Calculated properties

Calculations on Ba$_{3}$V$_{2}$O$_{3}$S$_{4}$ [P6$_{3}$] with DFT-r2SCAN yield an ab-plane effective electron mass of 39 m_0 and an effective electron mass in the c direction of 1.8 m_0.

With r2SCAN+U, we obtain for GaCrTaO$_{6}$ [P4$_{2}$nm] an ab-plane effective electron mass of 6.4 m_0 and an effective electron mass in the c direction of 6.7 m_0.

With DFT-r2SCAN, we obtain for TlBi$_{4}$F$_{13}$ [I$\bar{4}$] an ab-plane effective electron mass of 5.3 m_0 and an effective electron mass in the c direction of 1.2 m_0.

With DFT-r2SCAN, we obtain for TbWO$_{4}$Br [P$\bar{1}$] a m$_{e}$* at 16° from [1$\bar{1}$1] of 1.3 m_0, a m$_{e}$* at 19° from the (100) plane normal of 1.7 m_0 and a m$_{e}$* at 4° from [011] of 1.9 m_0.

With r2SCAN+rVV10, we obtain for Al$_{2}$SeSBr$_{2}$ [Cm] an electron m* (∥ b) of 0.19 m_0, an effective electron mass at 3° to the c direction of 1.4 m_0 and a m$_{e}$* at 3° from the (100) plane normal of 20 m_0.

With DFT-r2SCAN, we obtain for HfOS [P4/nmm] an ab-plane effective electron mass of 0.32 m_0 and an effective electron mass in the c direction of 0.73 m_0.

Calculations on Ca$_{2}$Sb$_{2}$S$_{5}$ [P2$_{1}$/c] with r2SCAN+rVV10 yield an electron m* (∥ b) of 0.12 m_0 and an effective electron mass at 3° to the c direction of 7.2 m_0.

With r2SCAN+U+rVV10, we obtain for Tl$_{2}$MnBr$_{5}$ [Cm] an electron m* (∥ b) of 1.0 m_0 and an effective electron mass in the c direction of 1.2 m_0.